Simulation summary

Mg-doped, O-deficient tetragonal ZrO₂ (P42/nmc) with Mg on 3.12% of cation sites and compensating vacancies on 1.56% of O sites, coherent with the (111) plane of the polar phase at +2% biaxial strain, in its own most stable orientation, one SQS supercell (Zr₃₁MgO₆₃) / r2SCAN+rVV10 (remark: not checked against measurements; the tetragonal cell is distorted, and is tetragonal only on average) / smallest of the three pseudocubic lattice parameters: 5.113 Å / intermediate pseudocubic lattice parameter: 5.118 Å / length of the longest pseudocubic cell edge: 5.231 Å
the reaction HCOOH* → COOH* + H* on Mo(321) / harmonic transition-state theory on optB88-vdW//rev-vdW-DF2 (remark: the same calculation in rev-vdW-DF2 missed its lab check on barriers) / decadic logarithm of the forward rate coefficient in s⁻¹ at 200 °C: 10.1 / decadic logarithm of the forward rate coefficient in s⁻¹ at 300 °C: 10.6 / decadic logarithm of the forward rate coefficient in s⁻¹ at 400 °C: 10.9 / log10 of the reverse rate coefficient in s⁻¹ per surface site at 300 °C, for unit coverages of the reacting species: 4.3 / log10 of the reaction probability per gas-surface collision at 300 °C: 0.0
reaction of [MoO₃(OH)]⁻ with H₄SiO₄ in water to give [MoO₃(H₃SiO₄)]⁻ and H₂O, ligand, in any protonation state: silicate / ωB97M-V/SMD//B3LYP-D4 with no outer waters (remark: not checked against measurements, and ωB97M-V/SMD's mean absolute error on binding constants is 8.1 log units) / log K_eq at 25 °C: 0.8 / standard Gibbs free energy of reaction at 25 °C: -4.8 kJ/mol
reaction Ir(acac)(CO)2* → Ir(CH3C(O)CC(CH3)O)(CO)2* + H* on Ir(111) precovered with 5.0 O per nm², 1.61 nm² cell, acac: acetylacetonate / rev-vdW-DF2 (remark: this method puts whole depositions too far uphill) / reaction energy at infinite separation of the adsorbed species: -0.14 eV